Simulation summary

Crystal, Space group, Case, Method, Result
Ge3Si5, P3m1, -, PBE, formation energy 0.03 eV per atom
Sn3Ge3N8, "Pm, no. 6", -1.5% biaxial strain parallel to (001), PET-OMat-S (machine-learned potential), atomic volume 14.3 Å^3/atom